According to DFT-HSE06, rhombohedral Ni3PtO6 (No. 146) (+2% biaxial strain parallel to (0001)) has a theoretical E_g of 1.78 eV.

At the GW (G0W0 from PBE) level, half-Heusler CoTiSb (+2.4% biaxial strain parallel to (001)) shows a theoretical E_g of 1.33 eV.

According to r²SCAN+D3(BJ)-ATM, orthorhombic MgCaC3 (No. 31) has a theoretical E_g of 1.51 eV.

According to HISS, CuGa3As2Te2 (P-4m2) (+1% biaxial strain in the (110) plane, other dimensions held) has a theoretical E_g of 1.18 eV.

At the DFT-HSE06 level, Li10N3Br (P-6m2) (-1% biaxial strain in the (0001) plane) shows a theoretical E_g of 2.51 eV.

According to DD-r²SCANH, monoclinic BaC2 (No. 12) (using the CaC2 cell parameters) (remark: doubtful: a control may not isolate what it is meant to, or may not be quite as described) has a theoretical E_g of 2.79 eV.

According to rSCAN, monoclinic Si2Se3O (No. 5) has a theoretical E_g of 2.87 eV.

According to mBEEF, rhombohedral AlIn4As4Sb (No. 160) has a theoretical E_g of 0.00 eV.